First-principles data

With r2SCAN meta-GGA, we obtain for TiNbSi$_{4}$ (#12) (under biaxial strain of -0.75% in the (001) plane) a lattice constant a of 13.70 Å, a lattice constant b of 3.503 Å, a unit-cell edge length c of 7.208 Å, a density of 4.861 g/cm³, an average distance from each atom to its closest neighbor of 2.488 Å and a minimum distance from Si to its nearest neighbors of 2.348 Å. As measured, unstrained Sn4PbS5 (montesite) has a density of 5.66 g/cm³ (natural, massive; species status uncertain). With DFT (PBEsol), we obtain for Sn$_{4}$PbS$_{5}$ (#139) (under biaxial strain of -1.5% in the (001) plane) a lattice constant a of 4.024 Å, a unit-cell edge length c of 28.98 Å, a density of 5.962 g/cm³, an average distance from each atom to its closest neighbor of 2.839 Å, a minimum distance from S to its nearest neighbors of 2.831 Å and a maximum first-shell bond length around sulfur of 2.970 Å.